Simulation summary

Compound  Symmetry  Case  experiment  Functional  Remark  Result
trigonal CoNiCu  P3m1, trigonal  (112̄0) surface, 3.8 Å thick  -  GGA-PBE  -  density of states N(E) averaged over approximately E_F ± 0.2 eV 1.285 states/eV per atom; spin polarization P close to the Fermi level -71.62 %; highest spin moment of any atom 1.924 μ_B
trigonal AlBN₂  P3m1, trigonal  (112̄0) surface, 7.1 Å thick  -  GGA-PBEsol  -  nearest-neighbor distance averaged over all atoms 1.593 Å; film thickness measured between the outermost atomic centers 6.006 Å; shortest interatomic contact 1.437 Å
monoclinic Hg₂ZnTeS₂  Cm, monoclinic  neutral native zinc interstitial (Znᵢ), 30-atom host supercell, chemical potentials taken from the elemental phases  -  DFT-LDA  doubtful: it includes the strain energy of another functional's geometry  defect formation enthalpy ΔH_f 1.0 eV
hexagonal In (indium)  P6₃/mmc, hexagonal  (0001) surface, 13.8 Å thick  In (I4/mmm): mean surface energy 0.63 J/m² (generally measured just below the melting point)  PBEsol+D3(BJ)  -  surface formation energy 0.8 J/m²
orthorhombic Sn₂SSe  Pmn2₁, orthorhombic  -  -  GGA-PBEsol  doubtful: it includes the strain energy of another functional's geometry  formation energy per atom -0.5 eV per atom
tetragonal BaCaH₄Ge₂O₈  I4̄, tetragonal  -  -  r2SCAN meta-GGA  doubtful: the cell and its end members may not have kept one structure  alloy formation enthalpy from the I4̄2d parent compounds BaH₂GeO₄ and CaH₂GeO₄ 26.18 meV/atom
monoclinic Li₂Au₅  C2/m, monoclinic  -  -  PBE+rVV10L  -  density of states N(E) averaged over approximately E_F ± 0.2 eV 0.280 states/eV per atom
trigonal TaPt₂S₄Se₂  P3̄m1, trigonal  iodine dopant on a selenium site (I_{Se}), 1 of 8 replaced  -  vdW-DF-C09  doubtful: it includes the strain energy of another functional's geometry  substitution energy 0.2 eV
tetragonal Ag₆InSn  P4/mmm, tetragonal  -  -  GGA-PBEsol  -  cell length a 4.156 Å; unit-cell edge length c 8.315 Å
monoclinic BiSb₃Te₆  Cm, monoclinic  -  -  PBE+D3  doubtful: the average over energy may be far from the value at the Fermi level itself, and can even change the other way  density of states N(E) averaged over approximately E_F ± 0.4 eV 0.097 states/eV per atom
trigonal PdNiGe  P3m1, trigonal  (112̄0) surface, 6.1 Å thick  -  GGA-PBE  -  surface formation energy 1.1 J/m²
perovskite barium stannate  -  -  a = 4.11 Å (cubic)  GGA-PBE  -  cell length a 4.182 Å